Calculations on RuCp2/Ni(100) (clean surface) (coverage 1.04 per nm², intact) with r2SCAN+rVV10 (remark: this method missed its lab check; partly dissociated, with a bond stretched by over 18%) yield a binding energy to the surface (negative if bound) of -2.75 eV.
With transition-state theory with Eckart tunneling on PBE0-D3(BJ)//ωB97X-D3(BJ), we obtain for the gas-phase protolysis Si(CH3)4 + CH3C(O)OH → Si(CH3)3(OC(CH3)(O)) + CH4 (remark: the same calculation in ωB97M-V missed its lab check on rates) a base-10 logarithm of the limiting high-pressure rate constant k∞ in cm³ molecule⁻¹ s⁻¹ at 100 °C of -37.1, a base-10 logarithm of the limiting high-pressure rate constant k∞ in cm³ molecule⁻¹ s⁻¹ at 200 °C of -32.5, a base-10 logarithm of the limiting high-pressure rate constant k∞ in cm³ molecule⁻¹ s⁻¹ at 300 °C of -29.4 and a base-10 logarithm of the limiting high-pressure rate constant k∞ in cm³ molecule⁻¹ s⁻¹ at 400 °C of -27.2.
With HSE06, we obtain for a Si atom (bonded to 3 O at 1.63 to 1.64 Å; 0.0 Å from the defect's centre; 3.2 Å into the amorphous SiO2 from the interface) at a Si dangling bond (backed by three O) (charge 0; spin moment 1 μB; 3.2 Å into the amorphous SiO2 from the interface) in a stack of SiO2/Si0.5Ge0.5(001) stack with the Si0.5Ge0.5 coherently strained to silicon (remark: one small model of the interface; the alloy is an ordered stand-in) a ground-state IAO charge of Si of 1.40 e.
Calculations on the gas-phase reaction Zr(OH)2Cl2 + H2O → Zr(OH)3Cl + HCl with transition-state theory with Eckart tunneling on PBE0-D3(BJ)//ωB97X-D3(BJ) (remark: the same calculation in ωB97M-V missed its lab check on rates) yield a base-10 logarithm of the limiting high-pressure rate constant k∞ in cm³ molecule⁻¹ s⁻¹ at 100 °C of -16.4, a base-10 logarithm of the limiting high-pressure rate constant k∞ in cm³ molecule⁻¹ s⁻¹ at 200 °C of -15.7, a base-10 logarithm of the limiting high-pressure rate constant k∞ in cm³ molecule⁻¹ s⁻¹ at 300 °C of -15.2 and a base-10 logarithm of the limiting high-pressure rate constant k∞ in cm³ molecule⁻¹ s⁻¹ at 400 °C of -14.8.
Calculations on an MFM capacitor of tetragonal (P4mm) KNbO3 (001) with its Rh-terminated RhAl(001) top and bottom electrodes shorted (16 cation planes thick, ending in NbO2 below and KO above, CsCl-type RhAl strained to fit the film, abrupt single-domain model, polarized toward the top interface) with LDA on r2SCAN+rVV10 geometries (remark: not checked against measurements; the electrode is strained by up to 5.6%; sensitive to the k-mesh; carriers spilled into the film in r2SCAN+rVV10, so barriers and fields reflect a pinned band edge, not the interface) yield an out-of-plane electric field E_film (negative if opposed to the polarization P) of -0.5 MV/cm.
Calculations on a single Pb adatom on the Fe(100) surface with RPBE yield a distance to the closest Fe atom at the energetically most favorable site of 2.81 angstrom, an adsorption height at the most stable site, measured from the clean surface's topmost atom of 1.81 angstrom, a q_Bader at the most stable adsorption site of -0.11 e and an unsigned Hirshfeld spin moment of the adatom in its ground-state adsorption site of 0.28 Bohr magnetons.
With ωB97X-D3(BJ), we obtain for the reactant complex (RC) of MoO2I2 + (CH3)3CNH2 → MoO2((CH3)3CNH)I + HI, a gas-phase protolysis (singlet) an entropy change from the isolated reactants at 298 K and 1 bar of -181.5 J/(mol K) and a sum of Hirshfeld atomic charges Σq over the fragment from reactant 1 of -0.27 e.
Calculations on an H atom (neighbours Zn at 1.74 Å (which has 4 O), In at 1.75 Å (4 O); nearest O at 2.24 and 2.38 Å) at interstitial H (charge -1; as H on metal; nearest metals Zn at 1.7 Å, In at 1.8 Å, In at 2.8 Å, In at 2.8 Å and Ga at 3.4 Å) in amorphous 3:1:2 indium-gallium-zinc oxide with HSE06 on r2SCAN geometries (remark: such values missed their lab check, which had only other elements; a learned potential made the glass; usually not the lowest form at this charge) yield a ²H QCC (C_Q) of 0.071 MHz and an asymmetry parameter of the nuclear quadrupole interaction of 0.32.
With RPBE ΔSCF on r2SCAN+rVV10 geometries, we obtain for a C atom (in CO2; bonded to 2 O, and to N of the surface) of reacted CO2 (turned into CHNO2 (with NH from the slab, on Ti)) on NH/TiN(111) (1 ML, bulk-continuation N sites) (coverage 1.08 per nm²) (remark: not checked against measurements; an idealized termination; other products may be lower) a work-function-corrected C 1s binding energy shift vs. C with 2 bonded O neighbours in CO2 vapour (Φ of the adsorbate-free surface added) of -7.09 eV.
With r2SCAN, we obtain for B(Be) in wurtzite BeO (space group P63mc) (net spin 1 μB at charge 0 and 0 μB at charge -1) (remark: one charge is never the lowest (negative U); this method missed its lab check) a transition level ε(-/0) measured from the VBM of 6.05 eV and a transition level ε(-/0) measured down from the CBM of 2.50 eV.
Calculations on an In atom (bonded to 5 O and 1 H; to 6 O without the defect; 2.16 Å from the defect) at an O vacancy holding one H (charge +1; as H on metal; the missing O was bonded to 1 In and 2 Ga; nearest metals Ga at 1.9 Å, Ga at 2.1 Å, In at 2.2 Å, Ga at 3.6 Å and Ga at 3.6 Å) in In-Ga-O in the amorphous phase (In:Ga at. ratio 1:5) with r2SCAN (remark: not checked against measurements; a learned potential made the glass; without the cell's charged background, about 0.2 eV higher per unit of positive charge; with the core hole its sign may differ) yield an initial-state ΔBE(In 1s) vs. the In mean in the defect-free film of 0.55 eV and an initial-state In 1s core-level shift (CLS) from the same atom's binding energy in the pristine structure of 0.65 eV.
With r2SCAN+rVV10, we obtain for one H2O molecule in glassy GeO2 (at one cell's bottleneck, in a ring of 9 Ge and 9 O atoms, centred 2.26 Å from the nearest atom of the undisturbed glass, closest contact H to O 1.86 Å, at the transition state) (remark: a learned potential made the glass; a lower path may be missing) a 7th highest harmonic vibrational wavenumber of the guest in the rigid glass of 260 cm^-1 and a 8th highest harmonic vibrational wavenumber of the guest in the rigid glass of 220 cm^-1.
With RPBE, we obtain for diffusion of O along the Σ3 (111) symmetric tilt grain boundary with a [1-10] tilt axis in bcc Mo (remark: the same calculation in r2SCAN missed its lab check; the path in the bulk is nearly flat, and its top is unsure) a minimum activation energy over directions, referenced to bulk diffusion of 1.35 eV and a segregation-corrected activation energy difference, Qgb + E_seg − Q_bulk (easiest direction) of -1.02 eV.
Calculations on an extra La atom in hydrogenated amorphous silicon carbonitride (SiCN:H) with 21% H (charge +1, mean over cells) with r2SCAN (remark: the glass is a bond-switching model; the guest binds to a flaw of the glass in some cells) yield an atoms-in-molecules charge of La in the pre-migration state of 2.07 e, a total magnetization at the starting point of the migration path of 0.0 Bohr magnetons, a shortest interatomic distance to La in the initial state of migration of 2.33 angstrom and a distortion energy of the amorphous matrix in the initial state of migration of 2.41 eV.
Calculations on the reaction Zr(CH3)Cp2* → ZrCp2* + CH3* on Al-terminated D023-ZrAl3(110) with r2SCAN+rVV10//rev-vdW-DF2 (remark: the same calculation in rev-vdW-DF2 missed its lab check) yield an energy barrier for the surface reaction from the adsorbed initial state of 0.54 eV.
With r2SCAN+rVV10//rev-vdW-DF2, we obtain for the reaction dmap* → CH3CHCH2N(CH3)CH3* + O* on Ni/Si-terminated NiSi(010) (axes b < a < c) (dmap: 1-dimethylamino-2-propoxide) (remark: not checked against measurements) a ΔE_rxn (species adsorbed separately) of -1.32 eV.
Calculations on the reaction O-H* + GeCl4 + H2O → O-GeCl3* + HCl + H2O (first ligand exchange) on SiO2(101) (α-cristobalite, 4.9 single silanols/nm²) (1.63 nm² cell) with HSE06-D3(BJ)//r2SCAN+rVV10 with a ωB97M-V cluster correction (remark: r2SCAN+rVV10 missed its lab check on barriers; a higher saddle may lie on the way; a lower path may exist) yield an activation energy from the adsorbed state of 0.78 eV, a transition state energy ETS referenced to the non-interacting reactants of -0.48 eV, a reverse reaction barrier, measured from an intermediate of 0.39 eV and an overall energy barrier including desorption (largest rise from any state to a subsequent one) of 1.21 eV.
Calculations on a nearest-neighbor Zn(Al)–Ca(Al) pair in α-Al2O3 (space group R-3c) (charge -1, spin 1/2, about C1 symmetry, nucleus: Al with 6 O at 1.85 to 1.96 Å, 1.91 Å from the atom with the most spin) with HSE06 yield an aluminum-27 nuclear quadrupole coupling eQV_zz/h of 3.69 MHz, a nuclear quadrupole coupling asymmetry η of 0.62, a site spin magnetisation (Voronoi-cell integration) of 0.002 electrons, a Ns↑ − Ns↓ in the atom's PAW sphere of -0.001 electrons and a d-orbital spin population in the atom's PAW sphere of 0.002 electrons.
Calculations on Rh on W's site in 2H-WS2 (space group P63/mmc) with HSE06 (remark: less sure for a partly filled d or f shell; a charge may not be stable; a lower state may be missing) yield a transition level ε(2-/-) measured down from the CBM of 0.06 eV.
Calculations on the reaction Ga(C2H5)* + F* + C2H6(g) → Ga(C2H5)2* + HF(g) at the added Ga atom (originally bonded to 6 F) on (01-12) surface of GaF3 with one extra GaF3 unit (2.01 nm² cell) with ωB97M-V//r2SCAN+rVV10 (remark: not checked against measurements) yield a reaction energy of the ligand uptake step of 1.21 eV.
With r2SCAN on HSE06 geometries, we obtain for Ir(Si) in 4H-SiC (4H polytype, charge -1, spin 1, on the hexagonal site of Si, about Cs symmetry, nucleus: Si with 4 C at 1.85 to 1.90 Å, 3.11 Å from the atom with the most spin, mean of 2 alike) (remark: the ground state is unsure; the isotropic part lacks core polarization) a ²⁹Si isotropic hyperfine coupling constant of -15.1 MHz and a ²⁹Si dipolar hyperfine coupling T (A∥ = a_iso + 2T) of -0.74 MHz.
With RPBE + harmonic transition-state theory on rescaled r2SCAN geometries and vibrations, we obtain for Cl hopping between interstitial positions in Ti2AlN (space group P63/mmc) (in the slowest direction, along [001]) (remark: not checked against measurements; one saddle of the network is mostly a move of host atoms, with an assumed prefactor; most of the impurity would be trapped at vacancies, so a measured diffusivity would be lower) a base-10 logarithm of the diffusivity D (m²/s) at 100 °C of -67.8, a base-10 logarithm of the diffusivity D (m²/s) at 400 °C of -39.9, a base-10 logarithm of the diffusivity D (m²/s) at 800 °C of -27.0, an Arrhenius activation energy Ea of diffusion at 400 °C of 4.62 eV and a log10 of the diffusion pre-exponential factor D0 (m²/s) at 400 °C of -5.3.
With HISS, we obtain for Se on O's site in β-Ga2O3 (space group C2/m) (on the O site with 3 Ga neighbours at a mean 1.91 Å, net spin 0 μB at charge +4 and 1 μB at charge +3, in a metastable form at charge +4) (remark: it has rearranged away from the named sites; a lower electronic state was found; one charge is never the lowest (negative U); such values missed their lab check) a reorganisation energy λ for q = +4, starting at the q = +3 equilibrium geometry of 2.82 eV, a Huang–Rhys factor S for relaxation in charge state +4 from the geometry of charge state +3 of 54, an effective vibrational energy ħΩ of the charge +4 state along the +4/+3 configuration coordinate of 50 meV, a reorganisation energy λ for q = +3, starting at the q = +4 equilibrium geometry of 2.26 eV, a Huang–Rhys factor S for relaxation in charge state +3 from the geometry of charge state +4 of 83 and an effective vibrational energy ħΩ of the charge +3 state along the +4/+3 configuration coordinate of 25 meV.
Calculations on a surface Zr atom (bonded to 6 O, and to N of the adsorbate; 1.5 Å below the adsorbate-free surface's top heavy atom; one of 2 alike) beside intact adsorbed Sn(NMe2)4 on hydroxylated monoclinic ZrO2(-111), with 4.5 bridging OH per nm² (coverage 0.75 per nm²) with HSE06 ΔSCF on r2SCAN+rVV10 geometries (remark: its lab check passed, but had no case like this; its calibration, in a metal, may not carry over; a bond of the surface opens; less sure, as electrons probably drifted into a level that the hole pulls down; less sure for a transition metal in a compound) yield a Zr 3d5/2 core-level binding energy (CLBE, from the surface's pre-adsorption vacuum level, aligned to one measured peak) of 186.07 eV.